Simulation summary

## Fe2HfO4 (space group I41/a, No. 88)
r²SCAN results
K0: 200 GPa

## YIrPb (space group P-62m, No. 189)
r²SCAN results
K0: 118 GPa